{"formula": "cubic ordered Mg0.25Cd0.75IrRhAl", "sg": "P-43m", "xc": "r²SCAN", "MgIrRhAl–CdIrRhAl mixing energy (F-43m endmembers as reference) [meV atom⁻¹]": 1.368}